Simulation summary

## hydroxylated monoclinic HfO2(-111), with 2.3 terminal OH and 2.3 bridging OH per nm², surface O atom (bonded to 2 H and Hf; donating an H bond to Cl; 0.4 Å above the adsorbate-free surface's top heavy atom) beside intact adsorbed NbCl5, coverage 0.76 per nm²
HSE06 ΔSCF on r2SCAN+rVV10 geometries results
remark: its lab check passed, but had no case like this; a bond of the surface opens
O 1s binding energy (referenced to the vacuum level of the adsorbate-free surface, calibrated to one measured line): 538.88 eV
O 1s chemical shift referenced to the substrate's own O 1s line: 3.68 eV

## hydroxylated monoclinic ZrO2(-111) surface (4.5 bridging OH/nm²), surface O atom (bonded to 3 Zr, and to Si of the adsorbate; 0.9 Å below the adsorbate-free surface's top heavy atom) beside the adsorbed product of the step O-H* + SiH2Cl2 → O-SiH2Cl* + HCl, adsorption density 0.75 nm⁻²
HSE06 ΔSCF on r2SCAN+rVV10 geometries results
remark: its lab check passed, but had no case like this; the product may have lower forms
O 1s binding energy (referenced to the vacuum level of the adsorbate-free surface, calibrated to one measured line): 535.30 eV
O 1s chemical shift referenced to the substrate's own O 1s line: 0.67 eV

## clean (100) surface of MgO, surface O atom (bonded to 5 Mg, and to Si of the adsorbate; 0.1 Å above the adsorbate-free surface's top heavy atom) beside intact adsorbed SiH3(NMe2), adsorption density 0.71 nm⁻²
HSE06 ΔSCF on r2SCAN+rVV10 geometries results
remark: its lab check passed, but had no case like this
O 1s binding energy (referenced to the vacuum level of the adsorbate-free surface, calibrated to one measured line): 535.24 eV
O 1s chemical shift referenced to the substrate's own O 1s line: 1.55 eV

## hydroxylated wurtzite ZnO(0001), with 5.6 bridging OH per nm², surface O atom (bonded to 2 Zn, and to Sn of the adsorbate; 0.2 Å above the adsorbate-free surface's top heavy atom) beside the adsorbed product of the step O-H* + Sn(iPr)(NMe2)3 → O-Sn(iPr)(NMe2)2* + HNMe2, coverage 0.92 per nm²
r2SCAN ΔSCF on r2SCAN+rVV10 geometries results
remark: its lab check passed, but had no case like this; the slab has an unscreened polarization field; the slab's own field lowers the top's lines by roughly 0.2 eV against the substrate's; the product may have lower forms
O 1s binding energy (referenced to the vacuum level of the adsorbate-free surface, calibrated to one measured line): 532.28 eV
O 1s chemical shift referenced to the substrate's own O 1s line: -1.00 eV
initial-state contribution to the O 1s core-level shift relative to the substrate peak: -0.96 eV

## bixbyite-phase In2O3(111) after hydroxylation, with 3.4 OH/nm² in bridging positions, surface O atom (bonded to 3 In; accepting an H bond from N; 0.4 Å below the adsorbate-free surface's top heavy atom) beside reacted Hf(NEtMe)4 (turned into C12H33HfN4 (with H from the slab, on O)), adsorption density 0.56 nm⁻²
HSE06 ΔSCF on r2SCAN+rVV10 geometries results
remark: its lab check passed, but had no case like this; other products may be lower
O 1s binding energy (referenced to the vacuum level of the adsorbate-free surface, calibrated to one measured line): 533.40 eV
O 1s chemical shift referenced to the substrate's own O 1s line: -0.43 eV

## SiO2(101) (α-cristobalite, single SiOH: 4.9 nm⁻²), surface O atom (bonded to H and Si, and to In of the adsorbate; donating an H bond to O; 0.1 Å below the adsorbate-free surface's top heavy atom) beside the adsorbed product of the step O-InMe2* + NH3 → O-InMe(NH2)* + CH4 (earlier: InMe3 binds at O-H and loses Me as CH4), adsorption density 0.61 nm⁻²
PBEsol ΔSCF on r2SCAN+rVV10 geometries results
remark: its lab check passed, but had no case like this; the product may have lower forms
O 1s binding energy (referenced to the vacuum level of the adsorbate-free surface, calibrated to one measured line): 539.18 eV
O 1s chemical shift referenced to the substrate's own O 1s line: 1.24 eV

## clean h-La2O3(0001) surface, surface O atom (bonded to H and 3 La; donating an H bond to Cl; 0.4 Å above the adsorbate-free surface's top heavy atom) beside reacted HCl (split into Cl (on La) and H (on O)), adsorption density 0.83 nm⁻²
r2SCAN ΔSCF on r2SCAN+rVV10 geometries results
remark: its lab check passed, but had no case like this; other products may be lower; a little less sure, as it converged slowly
O 1s binding energy (referenced to the vacuum level of the adsorbate-free surface, calibrated to one measured line): 535.68 eV

## hydroxylated α-Al2O3(0001), with 15.3 bridging OH per nm², surface O atom (bonded to H and 2 Al, and to Al of the adsorbate; 0.1 Å above the adsorbate-free surface's top heavy atom) beside the adsorbed product of the step (O)2AlMe* + H2O → (O)2Al(OH)* + CH4 (earlier: AlMe3 monomer binds at O-H and loses Me as CH4, then the grafted group loses Me as CH4 to another O-H), coverage 0.73 per nm²
HSE06 ΔSCF on r2SCAN+rVV10 geometries results
remark: its lab check passed, but had no case like this; the product may have lower forms
O 1s binding energy (referenced to the vacuum level of the adsorbate-free surface, calibrated to one measured line): 537.24 eV
O 1s chemical shift referenced to the substrate's own O 1s line: 3.08 eV

## β-Si3N4(0001) with 6.0 NH2 and 6.0 NH per nm², O atom (in a molecule with no bond to the surface; bonded to C; one of 6 alike) of intact adsorbed dicobalt hexacarbonyl tert-butylacetylene, coverage 0.67 per nm²
HSE06 ΔSCF on r2SCAN+rVV10 geometries results
remark: its lab check passed, but had no case like this; less sure, as electrons probably drifted into a level that the hole pulls down
O 1s binding energy (referenced to the vacuum level of the adsorbate-free surface, calibrated to one measured line): 538.53 eV

## amorphous Al2O3 between Mo(110) electrodes with 6.2 more O per nm², O atom (bonded to 2 Al at 1.70 to 1.72 Å with an angle of 142°; 3.1 Å from the defect's centre; 2.7 Å into the amorphous Al2O3 from the electrode's outer plane) at Si on Mo's site (0.3 Å into the electrode from the electrode's outer plane) in a stack
PBEsol ΔSCF on r2SCAN geometries results
remark: atoms' shifts narrowly missed their lab check; one small model of the interface; the stack has a lower, rebuilt form; the oxide's binding energies are probably too high
O 1s BE (vs. E_F, calibrated to one measured line): 530.34 eV

## a-InGaZnO4 (6.9 OH/nm²), surface O atom (bonded to Ga, Zn and In, and to Zr of the adsorbate; 1.9 Å below the adsorbate-free surface's top heavy atom) beside the adsorbed product of the step O-H* + O-ZrCl3* → (O)2ZrCl2* + HCl (earlier: ZrCl4 binds at O-H and loses Cl as HCl), adsorption density 0.86 nm⁻²
r2SCAN ΔSCF on r2SCAN+rVV10 geometries results
remark: its lab check passed, but had no case like this; one small patch, and a learned potential made the glass; the surface is metastable, as it has a lower form; the product may have lower forms
O 1s binding energy (referenced to the vacuum level of the adsorbate-free surface, calibrated to one measured line): 534.98 eV
O 1s chemical shift referenced to the substrate's own O 1s line: 0.43 eV
initial-state contribution to the O 1s core-level shift relative to the substrate peak: 0.37 eV
core-hole screening contribution to the O 1s BE shift relative to the substrate signal: 0.06 eV

## clean β-Ga2O3(010) surface, surface O atom (bonded to 2 Ga, and to Hf of the adsorbate; 0.5 Å above the adsorbate-free surface's top heavy atom) beside intact adsorbed HfCl4, adsorption density 0.73 nm⁻²
HSE06 ΔSCF on r2SCAN+rVV10 geometries results
remark: its lab check passed, but had no case like this; the surface is metastable, as it has a lower form; at best metastable, as a reacted form is lower; a bond of the surface opens
O 1s binding energy (referenced to the vacuum level of the adsorbate-free surface, calibrated to one measured line): 537.26 eV
O 1s chemical shift referenced to the substrate's own O 1s line: 0.97 eV